First-principles data

a learned potential (on structures that it relaxed and DFT didn't) run on FeVMoO7 [P-1], ion: Li, by: interstitial, directions: 1 finished: MLFF-predicted migration energy Em of Li_i along the easiest route = 0.88 eV
a learned potential (on structures that it relaxed and DFT didn't) run on MnSn(PO4)2 [P21/m], ion: Li, by: interstitial, directions: 1 finished: MLFF-predicted migration energy Em of Li_i along the easiest route = 0.27 eV